Within GGA-PBEsol, Li on the Pd site in Ba-Pd compound Ba4Pd3 (#220) (1 in 12) is found to have a density of states N(E) averaged over approximately E_F ± 0.4 eV of 0.556 states/eV per atom.

Within r2SCAN+SOC, a neutral vacant W site in WMo3Ge5Si3 (#99) (48-atom cell) is found to have a density of states N(E) averaged over approximately E_F ± 0.4 eV of 0.206 states/eV per atom.

A neutral Zr-on-Sn antisite (site 1 of 4) in ZrMn6AlSn5 (P-6m2) (39-atom cell) was studied in r2SCAN meta-GGA, where its density of states N(E) averaged over approximately E_F ± 0.4 eV equals 0.542 states/eV per atom, its spin polarization near the Fermi level equals -18.23 % and its maximum atom-resolved spin moment equals 2.666 μB.

Within HSE06 hybrid DFT, CaF2-type PtAl2 is found to have a density of states N(E) averaged over approximately E_F ± 0.4 eV of 0.329 states/eV per atom.

Cd on the Ge site in titanium germanide (Ti5Ge3) (#193) (1 in 12) was studied in HSE12s, where its density of states N(E) averaged over approximately E_F ± 0.4 eV equals 0.450 states/eV per atom.

Within HSE06 hybrid DFT, a neutral Bi-on-Ag antisite in AgCuIn2Bi2 (F222) (36-atom cell) is found to have a density of states N(E) averaged over approximately E_F ± 0.4 eV of 0.333 states/eV per atom.

A neutral Au-on-Ag antisite (site 3 of 3) in Au-Ag-Zn compound AuAg5Zn6 (#2) (24-atom cell) was studied in rev-vdW-DF2 (remark: doubtful: the k-mesh, or the interpolation on it, may be too coarse), where its density of states N(E) averaged over approximately E_F ± 0.4 eV equals 0.233 states/eV per atom.

K on the Ba site in Ba-Pd-Ga-Sn compound Ba2Pd3Ga4Sn (#21) (1 in 6) was studied in AM05, where its density of states N(E) averaged over approximately E_F ± 0.4 eV equals 0.487 states/eV per atom.

Ni substituting for Cr in V7Cr (I4/mmm) (1 in 4) was studied in r2SCAN meta-GGA, where its density of states N(E) averaged over approximately E_F ± 0.4 eV equals 1.346 states/eV per atom.

Within N12, the La-Ag-In-Al compound La2Ag3InAl4 (#115) is found to have a density of states N(E) averaged over approximately E_F ± 0.4 eV of 0.505 states/eV per atom.

Sb on the Co site in C15 TiCo2 (1 in 16) was studied in AM05, where its density of states N(E) averaged over approximately E_F ± 0.4 eV equals 1.391 states/eV per atom.

A neutral vacant P site (6-fold site) in scandium nickel phosphide (ScNi6P4) (#187) (33-atom cell) was studied in GGA-PBEsol, where its density of states N(E) averaged over approximately E_F ± 0.4 eV equals 0.537 states/eV per atom.